Computed values

Q: What does HSE06 on r²SCAN geometries give for an In atom (with a share of the trapped electrons; neighbours O at 2.19, 2.25 and 2.28 Å; nearest metal In at 2.80 Å; 1.86 Å from the defect) at an O vacancy (charge 0; the missing O was bonded to 2 In and 1 Ga; nearest metals In at 1.9 Å, In at 1.9 Å, Ga at 3.0 Å, In at 3.1 Å and Ga at 3.5 Å) in InGaZnO4 with an amorphous structure (remark: such values missed their lab check, which had only other elements; a learned potential made the glass)?
A: The ¹¹⁵In NMR quadrupolar coupling parameter C_Q is -336 MHz and the EFG asymmetry parameter η is 0.25.